{"compound": "(010)-oriented Ga₂SeTe₂ surface", "space_group": "No. 9", "system": "10.5 Å film", "method": "DFT-LDA", "remark": "doubtful: it includes the strain energy of another functional's geometry", "surface energy [J m⁻²]": 0.5}
{"compound": "(11-20)-oriented BaNi₃ surface", "space_group": "No. 166", "system": "10.2 Å film", "method": "DFT-LDA", "remark": "doubtful: it includes the strain energy of another functional's geometry", "surface energy [J m⁻²]": 1.4}
{"compound": "Pt2Al3", "space_group": "P-3m1", "system": "(11-20) surface, 6.3 Å film", "method": "vdW-DF-cx", "remark": "doubtful: it includes the strain energy of another functional's geometry", "surface energy [J m⁻²]": 1.8}
{"compound": "Rh3Ni", "space_group": "Pm-3m", "system": "(111) surface, 10.7 Å film", "method": "DFT (PBEsol)", "surface energy [J m⁻²]": 2.3}
{"compound": "(110)-oriented Pt₅Ge surface", "space_group": "No. 12", "system": "13.4 Å film", "method": "DFT (r2SCAN)", "surface energy [J m⁻²]": 1.5}
{"compound": "(010)-oriented dimagnesium silicide surface", "space_group": "No. 62", "system": "4.2 Å film", "method": "DFT (PBEsol)", "surface energy [J m⁻²]": 0.8}
{"compound": "(10-10)-oriented MgY₂S₃ surface", "space_group": "No. 164", "system": "9.8 Å film", "method": "DFT-LDA", "remark": "doubtful: it includes the strain energy of another functional's geometry", "surface energy [J m⁻²]": 1.6}
{"compound": "(010)-oriented In₆Ga₂Bi surface", "space_group": "No. 12", "system": "7.0 Å film", "method": "DFT (r2SCAN)", "remark": "doubtful: it includes the strain energy of another functional's geometry", "surface energy [J m⁻²]": 0.3}
{"compound": "(110)-oriented platinum surface", "space_group": "No. 139", "system": "16.6 Å film", "lab value": "Pt (Fm-3m): mean surface energy = 2.28 J/m² (at the melting point)", "method": "DFT (r2SCAN)", "surface energy [J m⁻²]": 1.6}
{"compound": "(11-20)-oriented NiTeS₂ surface", "space_group": "No. 166", "system": "6.8 Å film", "method": "hybrid DFT (HSE06)", "remark": "doubtful: it includes the strain energy of another functional's geometry", "surface energy [J m⁻²]": 0.3}
{"compound": "(100)-oriented TaW₄Mo₄ surface", "space_group": "No. 139", "system": "9.5 Å film", "method": "PET-OMat-S (machine-learned potential)", "surface energy [J m⁻²]": 3.5}
{"compound": "(010)-oriented TiCu₂ surface", "space_group": "No. 63", "system": "4.5 Å film", "method": "HSEsol", "remark": "doubtful: it includes the strain energy of another functional's geometry", "surface energy [J m⁻²]": 1.9}